When the (110) surface of SrSi6N8 (space group Imm2) is calculated with r2SCAN, the CBM depth below vacuum (semi-local functional) is 0.81 eV and the semilocal IP is 4.52 eV.
When the (001) surface of AsS2 (space group C2) is calculated with r²SCAN+rVV10, the CBM depth below vacuum (semi-local functional) is 3.89 eV and the semilocal IP is 5.54 eV.